* V2IrC (space group P63/mmc), spin-orbit: if heavy: Eliashberg theory (on r²SCAN's linear response, with PBEsol's spin-orbit correction) clean-limit coherence length (r2SCAN, with any SOC correction) 886 nm, λ × mean-squared phonon energy from r2SCAN (SOC correction included, if any) 568 meV²